DFT results

SevenNet-l3i5 (machine-learned potential) run on HgPdTl2I6 [C2/m] (remark: without LO-TO splitting) finished: top zone-centre optical mode = 193 cm-1
PBEsol run on Ge2SiN4 [R3m] (remark: without LO-TO splitting) finished: top zone-centre optical mode = 879 cm-1